Simulation summary

1. NbCoNiGa in F-43m: r2SCAN meta-GGA imaginary part of the interband dielectric function at 3 eV 23, imaginary part of the interband dielectric function at 5 eV 10
2. Y2Ir7 in R-3m: r2SCAN meta-GGA imaginary part of the interband dielectric function at 0.5 eV 143, imaginary part of the interband dielectric function at 0.75 eV 73, imaginary part of the interband dielectric function at 1 eV 57, imaginary part of the interband dielectric function at 1.25 eV 47, imaginary part of the interband dielectric function at 1.5 eV 41, imaginary part of the interband dielectric function at 2 eV 31